1. wurtzite AlN [P63mc], As on Al's site: DFT-HSE06 distance from the As atom to its nearest neighbour, N (charge -4) 2.07 Å, displacement of the As atom from the lattice site (charge -4) 0.71 Å
2. amorphous In-Ga-Zn-O (In:Ga:Zn = 2:1:2), In atom (bonded to 5 O; to 6 O without the defect; 2.45 Å from the defect) at an O vacancy (charge 0; the missing O was bonded to 2 In and 2 Zn; nearest metals Zn at 1.8 Å, In at 1.9 Å, Zn at 2.2 Å, In at 2.5 Å and In at 2.9 Å): DFT-r2SCAN (remark: such values missed their lab check, which had only other elements; a learned potential made the glass; it may ionize in a larger cell) quadrupole coupling C_Q of ¹¹⁵In 273 MHz, field-gradient asymmetry η 0.42